compound	system	method	remark	most-stable-site segregation energy, bulk NiAl same-site reference, negative when bound [eV]
NiAl (CsCl structure) Σ3 (112)[11̄0] STGB containing Ni substituted for Al	with 1.24 solute atoms per square nanometre	PBEsol	not checked against measurements	-0.43